Calculated properties

Ba3Sr3S2Se4 (C2) was studied in DFT-PBEsol (remark: doubtful), where its conduction-band effective mass equals 0.40 mₑ.
MgRbSbI₆ (P312) was studied in DFT-r2SCAN (remark: doubtful: two programs disagree under PBEsol), where its conduction-band effective mass equals 1.34 mₑ.
potassium cadmium phosphide (K₄CdP₂) (R-3m) was studied in DFT-PBEsol, where its conduction-band effective mass equals 0.26 mₑ.
Sr₄GeTe₅ (I4/mmm) was studied in optB88-vdW, where its conduction-band effective mass equals 0.19 mₑ.